## A15 Ta<sub>3</sub>Au, point defect Fe<sub>Au</sub>, 1 in 8
BEEF-vdW results
remark: doubtful: it includes the strain energy of another functional's geometry
substitution energy: -0.45 eV

## Ta<sub>3</sub>Nb<sub>2</sub>VC<sub>6</sub> in #156
HSE results
density of states within about 0.4 eV of the Fermi level: 0.279 states/eV per atom

## HfZrSn in #189, (10-10) slab, 20.0 Å film
r²SCAN results
work function: 3.85 eV

## Sr2Ag6In in P-3m1
GGA-PBEsol results
remark: without LO-TO splitting
highest zone-center phonon frequency: 160 cm-1

## theta-TaN in #187, point defect K<sub>Ta</sub>, 1 in 18
optB88-vdW results
density of states within about 0.4 eV of the Fermi level: 0.269 states/eV per atom

## La<sub>2</sub>Sc in #155, point defect Sr<sub>La</sub> (next to 6 La and 6 Sc), 1 in 16
r²SCAN results
substitution energy: 0.63 eV

## NaMgCuF<sub>6</sub> in #149, (11-20) slab, 10.3 Å film
GGA-PBEsol results
net magnetic moment: 0.11 μB/atom

## Pd2SeS3 in P21, Bi substituting for Se, 1 in 4
r²SCAN results
remark: doubtful: it includes the strain energy of another functional's geometry
substitution energy: 0.67 eV

## AgOF in #12, (010) slab, 9.6 Å film
HSE results
electron affinity: 5.54 eV

## NbCoB<sub>2</sub> in #62, (010) slab, 7.9 Å film
r²SCAN+rVV10 results
density of states within about 0.2 eV of the Fermi level: 0.529 states/eV per atom

## Ca2AgIn, (100) film, about 10 Å thick ({110} on the underlying cubic axes)
GGA-PBEsol results
work function: 3.14 eV

## YMnFeSi<sub>2</sub> in #119
r²SCAN+SOC results
density of states within about 0.2 eV of the Fermi level: 0.364 states/eV per atom
largest spin moment on one atom: 2.782 μB
largest orbital moment on one atom, in size: 0.018 μB

## Ta<sub>6</sub>Ga<sub>5</sub> in #194
r²SCAN results
lattice constant a: 8.881 Å
lattice constant c: 5.445 Å

## Zr<sub>2</sub>TiN in #71
r²SCAN results
density of states within about 0.4 eV of the Fermi level: 0.680 states/eV per atom

## NbMo<sub>3</sub>C<sub>2</sub>N<sub>2</sub> in #187, neutral point defect Va<sub>C</sub>, 32-atom cell, from the pure elements
r²SCAN+D3(BJ) results
formation energy: 1.92 eV

## 2H-NbSe<sub>2</sub> in #194, point defect N<sub>Se</sub>, 1 in 16
LDA results
remark: doubtful: the cells may differ in a second way, such as a distortion that only some of them made, so their differences needn't come from the stated change
density of states within about 0.4 eV of the Fermi level: 0.688 states/eV per atom

## Co<sub>5</sub>Al in #189
r²SCAN results
remark: doubtful
lowest optical phonon at the zone centre (negative if imaginary): 131.6 cm⁻¹

## In4Te2SeS in R3m, As substituting for Te (site 1 of 2), 1 in 8
rVV10 results
substitution energy: 0.93 eV

## CoNi4Cu3 in P3m1, (11-20) surface, 4.9 Å film
GGA-PBEsol results
density of states within about 0.2 eV of the Fermi level: 1.317 states/eV per atom
spin polarisation near the Fermi level: -74.81 %
largest spin moment on one atom: 1.908 μB

## vacancy-ordered double perovskite K<sub>2</sub>TiCl<sub>6</sub>, (111) slab, 5.6 Å film
TM results
ionization energy: 6.93 eV

## Mg<sub>4</sub>Pt<sub>2</sub>Ag in #166, point defect Cd<sub>Ag</sub>, 1 in 4
TM results
density of states within about 0.4 eV of the Fermi level: 0.350 states/eV per atom

## NbSiSb in P4/nmm, (100) surface, 3.6 Å film
LDA results
density of states within about 0.2 eV of the Fermi level: 1.195 states/eV per atom

## NbVCu<sub>2</sub>Ge<sub>4</sub> in #99, neutral point defect H<sub>i</sub>, 32-atom cell
GGA-PBEsol results
density of states within about 0.4 eV of the Fermi level: 0.337 states/eV per atom

## Ti<sub>2</sub>FeCoSb<sub>2</sub> in #122, neutral point defect Va<sub>Ti</sub>, 24-atom cell
GGA-PBEsol results
remark: doubtful
density of states within about 0.4 eV of the Fermi level: 0.839 states/eV per atom
net spin moment of the cell: 0.026 μB
largest spin moment on one atom: 1.290 μB